formula; symmetry; method; remark; E_form [eV per atom]
CaCu5-type YCu5; -; WC; doubtful: it includes the strain energy of another functional's geometry; -0.20
copper antimony ditelluride (CuSbTe2); Pnma, #62; r2SCAN meta-GGA; doubtful: it includes the strain energy of another functional's geometry; -0.09
NiFe; P-6m2, #187; SevenNet-0 (machine-learned potential); -; -0.01
Ta2Se3; P2_1/m, #11; GGA-PBEsol; doubtful: it includes the strain energy of another functional's geometry; -0.77
ordered Sn0.5Si0.5O2; P-6m2, #187; GGA-PBEsol; -; -2.01
Be2SbTaAs4; Pmm2; MACE-MPA-0 (machine-learned potential); -; 0.04
Ca2NiWO6; I4/m, #87; r2SCAN meta-GGA; -; -2.62
Sn2Hg6Se5Te3; Pm, #6; DFT-LDA; doubtful: it includes the strain energy of another functional's geometry; -0.13